At the GGA-PBE level, Al4AsP3 in P-43m shows a cell volume per atom of 21.5 Å³/atom.
According to PBE+D3(BJ), TiBr₂Cl₂ in No. 5 has a theoretical energy band gap of 1.75 eV.